Relaxed structures from a DFT study of the etch step (*Si)SiBr3 + HF(g) → *SiH + SiBr3F(g) (HF breaking the last Si-Si back bond) on Si(111), with one H on each top Si atom

They can include metastable forms, forms that only their symmetry keeps from distorting, and reference structures, such as a clean host or a free molecule. Many lattices were held, and may come from another functional. Learned potentials proposed many of the starting structures, and made any amorphous part.

A slab (3 Br, 1 F, 18 H and 55 Si atoms), relaxed in r2SCAN+rVV10 with the first 27 atoms held:
77
Lattice="11.531 0 0 -5.7655 9.9861 0 0 0 27.5" pbc="T T F"
H 1.922 1.11 6
H 5.765 1.11 6
H 9.609 1.11 6
H 0 4.438 6
H 3.844 4.438 6
H 7.687 4.438 6
H -1.922 7.767 6
H 1.922 7.767 6
H 5.766 7.767 6
Si 1.922 1.11 7.496
Si 5.765 1.11 7.496
Si 9.609 1.11 7.496
Si 0 4.438 7.496
Si 3.844 4.438 7.496
Si 7.687 4.438 7.496
Si -1.922 7.767 7.496
Si 1.922 7.767 7.496
Si 5.766 7.767 7.496
Si 0 0 8.28
Si 3.844 0 8.28
Si 7.687 0 8.28
Si -1.922 3.329 8.28
Si 1.922 3.329 8.28
Si 5.766 3.329 8.28
Si -3.844 6.657 8.28
Si 0 6.657 8.28
Si 3.844 6.657 8.28
Si 3.846 0.009 10.626
Si -1.922 3.329 10.621
Si 1.926 3.33 10.635
Si 5.763 3.33 10.635
Si 0.006 6.652 10.628
Si 3.843 6.654 10.636
Si 7.68 6.654 10.627
Si 1.924 9.984 10.622
Si 5.765 9.985 10.62
Si 0 2.217 11.399
Si 3.845 2.225 11.444
Si 7.69 2.217 11.4
Si -1.924 5.55 11.396
Si 1.927 5.544 11.443
Si 5.76 5.545 11.442
Si -3.838 8.878 11.39
Si -0.001 8.874 11.393
Si 3.845 8.877 11.409
Si -0.007 2.212 13.74
Si 7.697 2.213 13.742
Si -1.926 5.551 13.736
Si -3.832 8.878 13.726
Si 0 8.872 13.732
Si 3.846 2.208 13.816
Si 1.907 5.554 13.814
Si 5.775 5.555 13.812
Si 3.844 8.881 13.755
Si 1.901 1.095 14.519
Si 5.793 1.092 14.517
Si 9.612 1.108 14.524
Si -0.028 4.421 14.515
Si 7.708 4.423 14.519
Si -1.919 7.768 14.505
Si 1.92 7.792 14.528
Si 5.779 7.797 14.51
Si 3.84 4.441 14.582
H 1.838 1.05 16.008
H 5.862 1.042 16.005
H 9.613 1.115 16.016
H -0.106 4.382 16.002
H 7.771 4.392 16.01
H -1.922 7.77 16
H 1.9 7.866 16.015
H 5.828 7.879 15.994
Si 3.809 4.437 16.963
Br 3.907 2.408 17.843
Br 2.026 5.421 17.837
F 3.96 8.517 17.778
Br 5.551 5.544 17.851
H 4.34 7.674 17.889

A slab (3 Br, 1 F, 18 H and 55 Si atoms), relaxed in r2SCAN+rVV10 with the first 27 atoms held:
77
Lattice="11.531 0 0 -5.7655 9.9861 0 0 0 27.5" pbc="T T F"
H 1.922 1.11 6
H 5.765 1.11 6
H 9.609 1.11 6
H 0 4.438 6
H 3.844 4.438 6
H 7.687 4.438 6
H -1.922 7.767 6
H 1.922 7.767 6
H 5.766 7.767 6
Si 1.922 1.11 7.496
Si 5.765 1.11 7.496
Si 9.609 1.11 7.496
Si 0 4.438 7.496
Si 3.844 4.438 7.496
Si 7.687 4.438 7.496
Si -1.922 7.767 7.496
Si 1.922 7.767 7.496
Si 5.766 7.767 7.496
Si 0 0 8.28
Si 3.844 0 8.28
Si 7.687 0 8.28
Si -1.922 3.329 8.28
Si 1.922 3.329 8.28
Si 5.766 3.329 8.28
Si -3.844 6.657 8.28
Si 0 6.657 8.28
Si 3.844 6.657 8.28
Si 3.847 0.01 10.624
Si 7.69 0.002 10.626
Si 1.924 3.329 10.635
Si 5.767 3.331 10.635
Si 9.608 3.324 10.625
Si 0.007 6.65 10.623
Si 3.841 6.655 10.636
Si 7.681 6.656 10.624
Si 5.764 9.984 10.622
Si 0.001 2.216 11.409
Si 3.847 2.227 11.438
Si 7.688 2.218 11.422
Si -1.924 5.548 11.385
Si 1.926 5.543 11.442
Si 5.761 5.546 11.436
Si -3.837 8.879 11.386
Si 0 8.872 11.385
Si 3.846 8.876 11.415
Si -1.927 5.558 13.719
Si -3.825 8.876 13.72
Si -0.004 8.869 13.719
Si 0.001 2.212 13.756
Si 3.849 2.211 13.807
Si 7.69 2.218 13.774
Si 1.904 5.558 13.812
Si 5.779 5.56 13.802
Si 3.844 8.874 13.766
Si 1.916 1.09 14.52
Si 5.779 1.079 14.522
Si 9.614 1.106 14.527
Si -0.037 4.43 14.507
Si 7.713 4.442 14.526
Si -1.915 7.766 14.507
Si 1.907 7.792 14.529
Si 5.791 7.796 14.514
Si 3.843 4.446 14.562
H 1.896 1.018 16.01
H 5.796 0.988 16.008
H 9.623 1.108 16.022
H -0.151 4.419 15.989
H 7.786 4.472 16.015
H -1.918 7.768 16
H 1.852 7.859 16.013
H 5.865 7.856 15.999
Si 3.855 4.478 16.923
F 0.268 6.425 17.653
Br 5.551 3.363 17.808
Br 2.01 3.544 17.806
H 0.757 5.642 17.775
Br 3.911 6.524 17.769

A slab (3 Br, 1 F, 18 H and 55 Si atoms), relaxed in r2SCAN+rVV10 with the first 27 atoms held:
77
Lattice="11.531 0 0 -5.7655 9.9861 0 0 0 27.5" pbc="T T F"
H 1.922 1.11 6
H 5.765 1.11 6
H 9.609 1.11 6
H 0 4.438 6
H 3.844 4.438 6
H 7.687 4.438 6
H -1.922 7.767 6
H 1.922 7.767 6
H 5.766 7.767 6
Si 1.922 1.11 7.496
Si 5.765 1.11 7.496
Si 9.609 1.11 7.496
Si 0 4.438 7.496
Si 3.844 4.438 7.496
Si 7.687 4.438 7.496
Si -1.922 7.767 7.496
Si 1.922 7.767 7.496
Si 5.766 7.767 7.496
Si 0 0 8.28
Si 3.844 0 8.28
Si 7.687 0 8.28
Si -1.922 3.329 8.28
Si 1.922 3.329 8.28
Si 5.766 3.329 8.28
Si -3.844 6.657 8.28
Si 0 6.657 8.28
Si 3.844 6.657 8.28
Si 3.848 0.01 10.626
Si -1.921 3.327 10.621
Si 1.927 3.328 10.634
Si 5.764 3.331 10.634
Si 0.006 6.649 10.627
Si 3.843 6.654 10.635
Si 7.681 6.655 10.629
Si 1.924 9.985 10.622
Si 5.765 9.984 10.621
Si 0 2.217 11.399
Si 3.847 2.226 11.444
Si 7.69 2.217 11.401
Si -1.924 5.547 11.398
Si 1.928 5.542 11.44
Si 5.76 5.544 11.441
Si -3.837 8.88 11.391
Si 0.001 8.872 11.391
Si 3.845 8.877 11.41
Si -0.005 2.209 13.74
Si 7.698 2.213 13.742
Si -1.927 5.548 13.739
Si -3.831 8.88 13.728
Si 0 8.87 13.728
Si 3.851 2.21 13.815
Si 1.908 5.552 13.808
Si 5.776 5.556 13.81
Si 3.841 8.878 13.757
Si 1.906 1.099 14.521
Si 5.795 1.089 14.516
Si 9.612 1.106 14.525
Si -0.027 4.419 14.513
Si 7.706 4.422 14.524
Si -1.918 7.767 14.505
Si 1.915 7.787 14.527
Si 5.78 7.798 14.508
Si 3.842 4.444 14.579
H 5.864 1.036 16.003
H 1.847 1.058 16.011
H 9.614 1.118 16.018
H -0.102 4.384 16.001
H 7.76 4.392 16.016
H -1.917 7.772 16
H 1.885 7.85 16.012
H 5.832 7.878 15.99
Si 3.809 4.444 16.962
F 3.909 8.514 17.701
Br 3.953 2.42 17.848
Br 2.011 5.392 17.841
H 4.342 7.7 17.83
Br 5.532 5.585 17.853

A slab (3 Br, 1 F, 18 H and 55 Si atoms), relaxed in r2SCAN+rVV10 with the first 27 atoms held:
77
Lattice="11.531 0 0 -5.7655 9.9861 0 0 0 27.5" pbc="T T F"
H 1.922 1.11 6
H 5.765 1.11 6
H 9.609 1.11 6
H 0 4.438 6
H 3.844 4.438 6
H 7.687 4.438 6
H -1.922 7.767 6
H 1.922 7.767 6
H 5.766 7.767 6
Si 1.922 1.11 7.496
Si 5.765 1.11 7.496
Si 9.609 1.11 7.496
Si 0 4.438 7.496
Si 3.844 4.438 7.496
Si 7.687 4.438 7.496
Si -1.922 7.767 7.496
Si 1.922 7.767 7.496
Si 5.766 7.767 7.496
Si 0 0 8.28
Si 3.844 0 8.28
Si 7.687 0 8.28
Si -1.922 3.329 8.28
Si 1.922 3.329 8.28
Si 5.766 3.329 8.28
Si -3.844 6.657 8.28
Si 0 6.657 8.28
Si 3.844 6.657 8.28
Si 3.844 0.008 10.628
Si -1.923 3.33 10.621
Si 1.929 3.329 10.634
Si 5.762 3.331 10.633
Si 0.006 6.651 10.628
Si 3.847 6.652 10.634
Si 7.683 6.652 10.631
Si -5.764 9.982 10.618
Si 1.922 9.985 10.62
Si 0 2.216 11.389
Si 3.846 2.224 11.444
Si 7.689 2.217 11.398
Si -1.92 5.548 11.409
Si 1.93 5.544 11.438
Si 5.763 5.542 11.448
Si -3.84 8.874 11.397
Si -0.001 8.874 11.393
Si 3.845 8.877 11.399
Si -0.004 2.201 13.727
Si 7.693 2.215 13.737
Si -3.842 8.87 13.736
Si -0.006 8.875 13.732
Si 3.842 8.877 13.74
Si 3.846 2.21 13.815
Si 5.774 5.549 13.819
Si -1.929 5.556 13.756
Si 1.927 5.555 13.807
Si 1.903 1.092 14.517
Si 5.791 1.093 14.519
Si 9.608 1.106 14.507
Si -0.013 4.416 14.482
Si 7.709 4.418 14.534
Si -1.921 7.775 14.522
Si 1.916 7.794 14.517
Si 5.766 7.79 14.523
Si 3.846 4.435 14.597
H 1.823 1.053 16.004
H 5.858 1.051 16.007
H 9.618 1.114 16.002
H -0.025 4.326 15.98
H 7.777 4.37 16.02
H -1.917 7.798 16.014
H 1.908 7.868 16.005
H 5.768 7.872 16.009
Si 3.839 4.434 16.98
H -1.004 5.136 17.095
F -1.655 5.593 17.578
Br 3.819 2.387 17.833
Br 5.624 5.44 17.821
Br 2.074 5.472 17.852

A slab (3 Br, 1 F, 18 H and 55 Si atoms), relaxed in r2SCAN+rVV10 with the first 27 atoms held:
77
Lattice="11.531 0 0 -5.7655 9.9861 0 0 0 27.5" pbc="T T F"
H 1.922 1.11 6
H 5.765 1.11 6
H 9.609 1.11 6
H 0 4.438 6
H 3.844 4.438 6
H 7.687 4.438 6
H -1.922 7.767 6
H 1.922 7.767 6
H 5.766 7.767 6
Si 1.922 1.11 7.496
Si 5.765 1.11 7.496
Si 9.609 1.11 7.496
Si 0 4.438 7.496
Si 3.844 4.438 7.496
Si 7.687 4.438 7.496
Si -1.922 7.767 7.496
Si 1.922 7.767 7.496
Si 5.766 7.767 7.496
Si 0 0 8.28
Si 3.844 0 8.28
Si 7.687 0 8.28
Si -1.922 3.329 8.28
Si 1.922 3.329 8.28
Si 5.766 3.329 8.28
Si -3.844 6.657 8.28
Si 0 6.657 8.28
Si 3.844 6.657 8.28
Si 0.002 0.002 10.62
Si 3.843 0.008 10.627
Si 7.688 -0.001 10.621
Si -1.919 3.327 10.622
Si 1.924 3.331 10.636
Si 5.763 3.33 10.635
Si 7.681 6.65 10.625
Si 0.007 6.654 10.628
Si 3.845 6.654 10.635
Si 0.001 2.218 11.41
Si 3.844 2.225 11.441
Si 7.69 2.217 11.401
Si -1.92 5.549 11.393
Si 1.928 5.546 11.443
Si 5.761 5.543 11.444
Si -3.842 8.871 11.388
Si -0.002 8.877 11.395
Si 3.847 8.879 11.399
Si 7.699 2.213 13.743
Si -1.918 5.549 13.731
Si -3.839 8.865 13.724
Si -0.005 8.879 13.735
Si 3.847 8.887 13.741
Si -0.002 2.217 13.757
Si 3.843 2.207 13.812
Si 5.776 5.55 13.816
Si 1.908 5.558 13.813
Si 1.904 1.08 14.509
Si 5.79 1.099 14.521
Si 9.614 1.109 14.525
Si -0.023 4.429 14.529
Si 7.717 4.423 14.517
Si -1.921 7.764 14.503
Si 1.922 7.801 14.515
Si 5.768 7.792 14.518
Si 3.838 4.439 14.581
H 1.86 0.992 15.993
H 5.846 1.06 16.011
H 9.61 1.106 16.018
H -0.098 4.412 16.015
H 7.795 4.389 16.004
H -1.925 7.766 15.998
H 1.915 7.887 16.002
H 5.777 7.87 16.007
Si 3.826 4.469 16.962
F 0.37 2.338 17.719
Br 5.633 5.393 17.843
Br 2.085 5.528 17.833
H 1.289 2.405 17.851
Br 3.731 2.408 17.855
